Calculated properties

BeY3CrS7 (P63), neutral S vacancy (site 3 of 3), 24 atoms per supercell
functional: r2SCAN+rVV10
remark: not the ground state
total spin magnetic moment of the cell: 8 μ_B
largest local spin magnetic moment μ_spin: 3.352 μ_B

CrSeI (P21/m), S replacing Se, 1/8 substitution
functional: rVV10
total spin magnetic moment of the cell: 24 μ_B
largest local spin magnetic moment μ_spin: 2.970 μ_B

BiSeO (I4/mmm), N substituting for O, 1 in 10
functional: optB88-vdW
remark: doubtful
total spin magnetic moment of the cell: 0.007 μ_B
largest local spin magnetic moment μ_spin: 0.001 μ_B

Cu2ZnGeS3Te (Cm), Mn replacing Cu, 1/8 substitution
functional: r²SCAN
remark: doubtful: the moment doesn't fit the electron count, so bands are partly filled on this k-mesh
total spin magnetic moment of the cell: 4.476 μ_B
largest local spin magnetic moment μ_spin: 4.212 μ_B

La2PbTiO6 (R3), Bi replacing Pb, 1/4 substitution
functional: r²SCAN
total spin magnetic moment of the cell: 1 μ_B
largest local spin magnetic moment μ_spin: 0.167 μ_B

Ba4BiI5 (Immm), neutral Ba vacancy (7-fold site), 30 atoms per supercell
functional: GGA-PBEsol
total spin magnetic moment of the cell: 1.985 μ_B
largest local spin magnetic moment μ_spin: 0.747 μ_B

fluorite CeO2, Ge replacing O, 1/32 substitution
functional: r²SCAN
total spin magnetic moment of the cell: 4 μ_B
largest local spin magnetic moment μ_spin: 0.352 μ_B

Cs4Fe2O5 (C2/c), Ge replacing Fe, 1/8 substitution
functional: r2SCAN+rVV10
remark: not the ground state
total spin magnetic moment of the cell: 34 μ_B
largest local spin magnetic moment μ_spin: 3.729 μ_B

SrGa2B2O7 (Cmcm), N replacing O (site 4 of 4), N doping level: 3.57%
functional: r²SCAN
total spin magnetic moment of the cell: 1 μ_B
largest local spin magnetic moment μ_spin: 0.489 μ_B

CsMnF4 (P4/n), Zn replacing Mn, 1/4 substitution
functional: r2SCAN+rVV10
total spin magnetic moment of the cell: 11 μ_B
largest local spin magnetic moment μ_spin: 3.293 μ_B

Mn3RhN (P-4m2), Ni replacing Rh, 1/8 substitution
functional: HSE06
total spin magnetic moment of the cell: 0.205 μ_B
largest local spin magnetic moment μ_spin: 3.671 μ_B

scheelite-type BaWO4 (I41/a), Hf replacing W, 1/4 substitution
functional: r²SCAN
total spin magnetic moment of the cell: 2 μ_B
largest local spin magnetic moment μ_spin: 0.685 μ_B

orthorhombic BeSiN2 (Pna21), Sb substituting for Be, 1 in 8
functional: r2SCAN+D3(BJ)
total spin magnetic moment of the cell: 1 μ_B

Rb2MnF5 (P4/mmm), neutral Rb vacancy, 32 atoms per supercell
functional: r2SCAN+rVV10
remark: doubtful
total spin magnetic moment of the cell: 0.034 μ_B
largest local spin magnetic moment μ_spin: 3.180 μ_B

AgZrPO5 (C2/c), Ge replacing P, 1/4 substitution
functional: r²SCAN
total spin magnetic moment of the cell: 1 μ_B
largest local spin magnetic moment μ_spin: 0.389 μ_B

SrCu3O4 (Cmmm), neutral Sr vacancy, 32-atom cell
functional: BEEF-vdW
remark: doubtful: the moment doesn't fit the electron count, so bands are partly filled on this k-mesh
total spin magnetic moment of the cell: 1.738 μ_B
largest local spin magnetic moment μ_spin: 0.312 μ_B

ScOCl, Te replacing Cl in a sheet, 1/8 substitution
functional: mTASK
total spin magnetic moment of the cell: 1 μ_B
largest local spin magnetic moment μ_spin: 0.521 μ_B

tetragonal LaVO4 (I41/amd), Pt substituting for V, 25% Pt
functional: r2SCAN+SOC
total spin magnetic moment of the cell: 1.044 μ_B
largest local spin magnetic moment μ_spin: 0.468 μ_B
highest atom-resolved orbital moment mL in absolute value: 0.386 μ_B

Hf3Zr2Se10, vanadium replacing Zr in a sheet, 1/4 substitution
functional: r2SCAN+D3(BJ)-ATM
remark: doubtful: the moment doesn't fit the electron count, so bands are partly filled on this k-mesh
total spin magnetic moment of the cell: 1.694 μ_B
largest local spin magnetic moment μ_spin: 1.830 μ_B

RbK2Bi (P-6m2), Sr replacing K (next to 3 Bi and 6 K), 1/12 substitution
functional: r2SCAN+D3(BJ)
remark: doubtful: the moment doesn't fit the electron count, so bands are partly filled on this k-mesh
total spin magnetic moment of the cell: 0.750 μ_B
largest local spin magnetic moment μ_spin: 0.098 μ_B

Mn3Ru3ZnP4 (P-6m2), As replacing P (9-fold site), 1/12 substitution
functional: HSE06
total spin magnetic moment of the cell: 31.07 μ_B
largest local spin magnetic moment μ_spin: 3.659 μ_B

Zr2Sn3S10 (P-3m1), In replacing Sn (site 2 of 2), 1/9 substitution
functional: LDA
total spin magnetic moment of the cell: 0.994 μ_B
largest local spin magnetic moment μ_spin: 0.150 μ_B

ZnTe (F-43m), Ta replacing Zn, 1/16 substitution
functional: r²SCAN
remark: doubtful: the moment doesn't fit the electron count, so bands are partly filled on this k-mesh
total spin magnetic moment of the cell: 2.851 μ_B
largest local spin magnetic moment μ_spin: 1.580 μ_B

YAgS2 (P3m1), neutral S-on-Ag antisite defect, 36 atoms per supercell
functional: AM05
remark: doubtful: the moment doesn't fit the electron count, so bands are partly filled on this k-mesh
total spin magnetic moment of the cell: 0.738 μ_B
largest local spin magnetic moment μ_spin: 0.168 μ_B